ScAg8Zn4 intermetallic [C2/m], neutral Ag vacancy (VAg) (12-fold site), periodic cell with 26 atoms / DFT (r2SCAN) / density of states N(E) averaged over approximately E_F ± 0.4 eV 0.412 states/eV per atom
Ir2CoPt [R3m], (11-20) surface, 4.0 Å film / DFT (PBEsol) / density of states N(E) averaged over approximately E_F ± 0.2 eV 1.457 states/eV per atom / spin polarization around the Fermi energy -7.99 % / maximum atom-resolved spin moment 1.954 μB
ordered Hg0.4Zn0.6Se0.6Te0.4(0 1 0) surface [Cm], film thickness 8.5 Å / DFT (PBEsol) / calculated min. direct gap 1.170 eV
PdPt5B4 (palladium platinum boride) [C2] / DFT (PBEsol) / density of states N(E) averaged over approximately E_F ± 0.4 eV 0.148 states/eV per atom / polycrystalline shear modulus in the Voigt-Reuss-Hill approximation 83.29 GPa / Hill Young's modulus E_H 225.3 GPa / max. Γ phonon freq. (computed cell) 601.6 cm^-1 / mixing energy relative to Pt3B2 and Pd3B2 in the R-3c structure -9.362 meV atom⁻¹ / ν_VRH 0.352
Au3CuIn intermetallic [Pmmn] / PET-MAD-S 1.6 (machine-learned potential) / mean atomic volume 18.5 Å³/atom
FeRhCo2 intermetallic [I-4m2], (1 0 0) surface, film thickness 7.2 Å / r2SCAN+rVV10 / net magnetization 2.01 μB/atom
YGaI4 (yttrium gallium iodide) [C2/m], neutral antisite Y on the Ga sublattice (YGa), 36-atom cell, μ_i = μ_i(pure element) / rVV10 / formation energy E_f -0.91 eV
GeSiCSn [I2_12_12_1], N-for-C substitution (NC), site fraction 1/8 / DFT (r2SCAN) / substitution energy -0.57 eV